DFT results

According to r2SCAN+rVV10, ordered GeS0.25Se0.75 (Pm) (uniaxial [010] strain of +1%) has a lattice constant a of 4.477 Å, a lattice constant b of 3.792 Å, a lattice constant c of 10.87 Å, a density of 5.035 g/cm³, a mean distance to the nearest neighbour of 2.509 Å and a shortest distance from Se to its first shell of neighbours of 2.555 Å.
At the HSE06 level, Mg2Ba2Sb3 (C2/m) (uniaxial [001] strain of +0.5%) shows a lattice constant a of 18.23 Å, a lattice constant b of 4.823 Å, a lattice constant c of 13.57 Å, a density of 4.752 g/cm³, a mean distance to the nearest neighbour of 3.054 Å and a shortest distance from Mg to its first shell of neighbours of 2.828 Å.
According to PBEsol, VTiMnO4 (Cm) ((010) in-plane biaxial strain of +0.8%) has a lattice constant a of 10.44 Å, a lattice constant b of 2.908 Å, a lattice constant c of 5.358 Å, a density of 5.016 g/cm³, a mean distance to the nearest neighbour of 1.989 Å and a shortest distance from O to its first shell of neighbours of 1.972 Å.
According to PBEsol, Y3Ni2MnAl3 (P-62m) (-1.5% biaxial strain in the (0001) plane) has a lattice constant a of 6.814 Å, a lattice constant c of 3.996 Å, a density of 5.375 g/cm³, a mean distance to the nearest neighbour of 2.690 Å, a shortest distance from Mn to its first shell of neighbours of 2.592 Å and a longest distance from Mn to its first shell of neighbours of 2.859 Å.